Simulation summary

InGaZnO4 in a low-density amorphous state at 5.24 g/cm³, O atom (bonded to 1 In, 1 Ga and 1 Zn; 3.74 Å from the defect) at interstitial H (charge +1; as a hydroxyl; nearest metals Zn at 2.6 Å, In at 2.6 Å, In at 2.7 Å, Zn at 2.9 Å and Zn at 3.1 Å) by HSE06 on r2SCAN geometries (remark: such values missed their lab check; a learned potential made the glass) → ¹⁷O quadrupole coupling constant (C_Q) 5.79 MHz